First-principles data

DFT-PBEsol run on Co (No. 194), triangular Co island of 6 atoms on the (0001) surface, non-reconstructed, single atomic layer continuing the substrate stacking, 6×6 surface unit cell, B-step terminated (triangular microfacets) finished: relaxation energy (unrelaxed minus relaxed) = 0.33 eV, average bond length in the island = 2.379 Å, average vertical distance above the clean terrace plane = 1.85 Å, mean island-atom magnetic moment = 1.84 μB